bare Cu(111), reaction [C5H4N]* + Ru(EtCp)2 → EtCp* + [C5H4N]Ru(EtCp)* (Ru(EtCp)2 = bis(ethylcyclopentadienyl)ruthenium) at a full inhibitor layer of pyridine (bound by pyridine → C5H4N* + ½ H2; 4.7 per nm²), less one molecule per cell,, 1.48 nm² cell, gas at 10 Pa by transition-state theory on r2SCAN+rVV10 (remark: not checked against measurements; from a constrained structure, not a true saddle; the final products' energy is unknown; with estimated vibrations) -> log10 of the net rate per site in s⁻¹ at 150 °C, ignoring competing reactions -48.9, log10 of the net rate per site in s⁻¹ at 250 °C, ignoring competing reactions -39.6, log10 of the net rate per site in s⁻¹ at 350 °C, ignoring competing reactions -33.3
SiCl2N(CH3)2* dissociation to SiClN(CH3)2* + Cl* on Si-terminated RhSi(011), a MnP-type structure indexed with b < a < c by rev-vdW-DF2 (remark: this method missed its lab check) -> forward barrier E_a,fwd, referenced to the adsorbed reactant 0.22 eV
B at the Ru(0001)/N-terminated WC-type TaN(0001) coincidence interface, A = 1.01 nm² per solute, coincidence lattice of 16:13 surface meshes, azimuthal rotation 13.9°, TaN strained by 2.2% and 2.2% by r2SCAN (remark: this method missed its lab check; an idealized interface, with no sites tried inside the TaN; the fracture surfaces are metastable) -> Rice-Wang embrittlement energy per solute atom, signed negative for embrittlers and positive for cohesion enhancers, solute ending up on the Ru fracture surface -0.40 eV, solute-induced change in work of separation, with the solute on the Ru side after fracture -0.06 J m-2
Ru at the Σ5 (001) twist grain boundary in fcc Rh, most stable site, one solute atom per 0.72 nm² by r2SCAN -> minimum Ru-Rh distance from the solute 2.61 Å, Bader charge of the Ru solute 0.25 e, μ_Hirshfeld(Ru solute) 0.00 Bohr magnetons, Voronoi volume of the Ru solute 13.5 Å3
the reaction IrF2* + H* → IrF* + HF* on Al/Ir-terminated IrAl(110) by rev-vdW-DF2 (remark: this method puts whole depositions too far uphill) -> ΔE of reaction with adsorbates at infinite separation 0.51 eV
gaseous WCl5(NHMe), name: pentachloro(methylamido)tungsten by B2GP-PLYP-D3(BJ)//ωB97X-D3(BJ) (remark: not checked against measurements; the ion is at best metastable) -> IP_ad 8.97 eV
anatase polymorph of TiO2 with 1 O-site vacancy and substitution of 2 Ti by Nd per 8 formula units, lowest-energy config. found, stress = 0, SG P1, ideal anatase axes, a ≤ b, single domain, const. strain, T = 0 K by r2SCAN+rVV10 with PBEsol's Born charges and ε∞ (remark: this method missed its lab check; the anatase cell is probably only metastable; the anatase cell is partly reconstructed) -> mean static relative permittivity 18.5, static ε_r (E ∥ a) 23.7, static dielectric tensor component ε_bb 16.9, static dielectric constant along c 14.8
[Ru(NH3)3(OH)(H2O)2]2+ (solvent: water), octahedral, one unpaired electron by ωB97M-V/SMD//B3LYP-D4 with no outer waters -> IAO net charge q(Ru) 1.25 e, average net charge per ammonia ligand from IAO population analysis 0.29 e, net IAO charge on coordinated hydroxide -0.47 e, mean IAO charge of the aqua ligands 0.18 e, charge of the most positive hydrogen atom in the intrinsic atomic orbital basis 0.445 e, electron spin population at the ruthenium centre 0.88